{"compound": "ZrSiC2", "space_group": "P3m1", "system": "(11-20) surface, 8.2 Å film", "method": "MACE-MPA-0 (machine-learned potential)", "remark": "doubtful: the cells may differ in a second way, such as a distortion that only some of them made, so their differences needn't come from the stated change", "surface energy γ [J m-2]": 0.92}
{"compound": "(010)-oriented monoclinic InScN₂ surface", "space_group": "C2/m", "system": "film 4.8 angstroms in thickness", "method": "WC", "work function Φ [eV]": 3.85}
{"compound": "(0001)-oriented α-gallium oxide surface", "system": "film 9.1 angstroms in thickness", "method": "GGA-PBE", "surface energy γ [J m-2]": 0.90}
{"compound": "Cd4S3Se", "space_group": "P3m1", "system": "neutral H interstitial, 32-atom cell, from the pure elements", "method": "GGA-PBEsol", "E_form [eV]": 1.58}